clean GaAs(111)B-2×2, neutral Se atom on As's site, 1.66 nm² cell; RPBE//r2SCAN+rVV10 (remark: r2SCAN+rVV10 missed its lab check; the dopant has lost some of that site's bonds); segregation energy from the fifth atomic layer to an adatom's place (negative if favourable): 0.22 eV